DFT results

With HSE06-D3(BJ)//r2SCAN+rVV10, we obtain for the etch step (*N)2(*NH)SiF + HF(g) → (*N)2SiF2···*NH2 (HF adding across the Si-N back bond (to *NH)) on non-crystalline Si3N4 with areal densities of 4.3 fluorine atoms/nm² and 4.3 NH groups/nm² (at the Si initially bonded to F (1.59 Å) and three N (1.69, 1.80 and 1.84 Å), 1.16 nm² cell) (remark: one patch of a glass that a learned potential made; one site of one small amorphous model; the surface is metastable, as it has a lower form) a computed pre-reaction bandgap of the thin slab with surface states of 4.96 eV, a highest occupied orbital energy of the initial slab on the absolute vacuum scale of -6.93 eV, an E_LUMO − E_vac of the slab before reaction of -1.96 eV and a computed thin-slab energy gap at the reaction saddle point, taking surface states into account of 5.12 eV.
With HSE06-D3(BJ)//r2SCAN+rVV10, we obtain for the reaction N-H* + InMe3 → N-InMe2* + CH4 (first ligand exchange) on GaN(10-10) surface with one NH2 bonded to each topmost Ga atom and one H to each topmost N atom (A_cell = 0.99 nm²) a computed pre-reaction bandgap of the thin slab with surface states included of 3.57 eV, a top of the slab's occupied states referenced to vacuum before the step of -5.72 eV, a vacuum-referenced LUMO level of the slab prior to the reaction of -2.15 eV, a computed E_LUMO − E_HOMO of the thin slab in the TS configuration (surface states counted) of 2.19 eV, a computed post-reaction bandgap of the thin slab with surface states included and any volatile product desorbed of 2.96 eV and a vacuum-referenced highest occupied level of the reacted slab once any volatile product has desorbed of -5.71 eV.
Calculations on the etch step (*Si)2(*SiF)SiF + Cl2(g) → (*Si)2SiClF + *SiClF (Cl2 breaking the Si-Si dimer bond) on F-Si(100) surface (2×1, 1 F on each dimer atom) (A_cell = 1.18 nm²) with HSE06-D3(BJ)//r2SCAN+rVV10 (remark: its k-points omit Γ, so the gap may be too wide) yield a computed pre-reaction bandgap of the thin slab with surface states of 1.88 eV, a highest occupied orbital energy of the initial slab on the absolute vacuum scale of -7.13 eV, an E_LUMO − E_vac of the slab before reaction of -5.25 eV and a computed thin-slab energy gap at the reaction saddle point, taking surface states into account of 1.70 eV.
With r2SCAN+rVV10, we obtain for the reaction O-Zr(C5H5)(NMe2)2* + NH3 → O-Zr(NH2)(NMe2)2* + CpH (co-reactant's ligand exchange; following O-H* + ZrCp(NMe2)3 → O-Zr(C5H5)(NMe2)2* + HNMe2; the grafted Zr is bonded to one O of the surface) on α-cristobalite SiO2(101) at a hydroxyl coverage of 4.9 nm⁻² (one OH per silanol Si) (A_cell = 1.63 nm²) a computed pre-reaction bandgap of the thin slab with surface states included of 4.05 eV and a computed E_LUMO − E_HOMO of the thin slab in the TS configuration (surface states counted) of 3.64 eV.
With HSE06-D3(BJ)//r2SCAN+rVV10, we obtain for the etch step Cl2(g) → Cl (held as an anion, near the surface but with no covalent bond to it) + Cl (on 1 Se) (Cl2 breaking its Cl-Cl bond) on monolayer WSe2 (1.51 nm² cell) (remark: its k-points omit Γ, so the gap may be too wide) a computed pre-reaction bandgap of the thin slab with surface states of 2.17 eV, a highest occupied orbital energy of the initial slab on the absolute vacuum scale of -5.55 eV, an E_LUMO − E_vac of the slab before reaction of -3.38 eV, a computed thin-slab energy gap at the reaction saddle point, taking surface states into account of 0.71 eV and a computed electronic band gap of the product-adsorbed thin slab, with surface states included of 0.80 eV.
Calculations on the etch step (*Ge)2(*GeH)Ge(OH) + H2O(g) → (*Ge)(*GeH)Ge(OH)2 + *GeH (H2O breaking the Ge-Ge back bond) on H-Ge(100) surface (2×1, 1 H on each dimer atom) (A_cell = 1.28 nm²) with HSE06-D3(BJ)//r2SCAN+rVV10 (remark: its k-points omit Γ, so the gap may be too wide) yield a computed pre-reaction bandgap of the thin slab with surface states of 1.75 eV, a highest occupied orbital energy of the initial slab on the absolute vacuum scale of -5.12 eV, an E_LUMO − E_vac of the slab before reaction of -3.37 eV, a computed thin-slab energy gap at the reaction saddle point, taking surface states into account of 1.62 eV and a computed electronic band gap of the product-adsorbed thin slab, with surface states included of 1.79 eV.
Calculations on the reaction O-H* + O-Zr(C5H5)(NMe2)2* → (O)2Zr(C5H5)(NMe2)* + HNMe2 (later ligand exchange; following O-H* + ZrCp(NMe2)3 → O-Zr(C5H5)(NMe2)2* + HNMe2; the grafted Zr is bonded to two O and one OH of the surface) on hydroxylated m-ZrO2(001) with 7.5 bridging OH per nm² (A_cell = 1.07 nm²) with HSE06-D3(BJ)//r2SCAN+rVV10 yield a computed pre-reaction bandgap of the thin slab with surface states included of 4.01 eV, a top of the slab's occupied states referenced to vacuum before the step of -5.85 eV, a vacuum-referenced LUMO level of the slab prior to the reaction of -1.84 eV, a computed post-reaction bandgap of the thin slab with surface states included and any volatile product desorbed of 4.14 eV, a vacuum-referenced highest occupied level of the reacted slab once any volatile product has desorbed of -5.95 eV and a position of the reacted slab's lowest empty electronic state relative to E_vac after release of any product gas of -1.81 eV.
Calculations on the etch step *SnF2 + *O + HF(g) + HF(g) → *SnF2-F + *O-H + HF(g) (HF splitting its H-F bond over SnF2 and O, with a second HF as the proton's relay) on fluorine-terminated rutile SnO2(110), terminal F 4.7 nm⁻², bridging F 4.7 nm⁻² (r(Sn–O) 2.02, 2.02, 2.03 and 2.03 Å, r(Sn–F) 2.08 and 2.08 Å in the initial state, 1.29 nm² cell) with HSE06-D3(BJ)//r2SCAN+rVV10 (remark: sensitive to the slab's thickness) yield a computed pre-reaction bandgap of the thin slab with surface states of 3.25 eV, a highest occupied orbital energy of the initial slab on the absolute vacuum scale of -10.97 eV, an E_LUMO − E_vac of the slab before reaction of -7.72 eV, a computed thin-slab energy gap at the reaction saddle point, taking surface states into account of 3.28 eV, a computed Eg (thin slab with surface states, after the step, any gaseous product desorbed) of 3.27 eV and an E_HOMO of the reacted slab (E_vac = 0, any gas product removed) of -11.11 eV.
Calculations on the etch step *AlCl + HCl(g) → *AlCl-Cl + H (on 1 Cl) (HCl splitting its H-Cl bond; once the site has reacted with 1 HCl) on bare amorphous Al2O3 (at a site with one Al that starts bonded to O at 1.71, O at 1.79, O at 1.82 and Cl at 2.11 Å, 1.11 nm² cell) with HSE06-D3(BJ)//r2SCAN+rVV10 (remark: one patch of a glass that a learned potential made) yield a computed pre-reaction bandgap of the thin slab with surface states of 5.37 eV, a highest occupied orbital energy of the initial slab on the absolute vacuum scale of -8.25 eV, an E_LUMO − E_vac of the slab before reaction of -2.89 eV and a computed thin-slab energy gap at the reaction saddle point, taking surface states into account of 5.35 eV.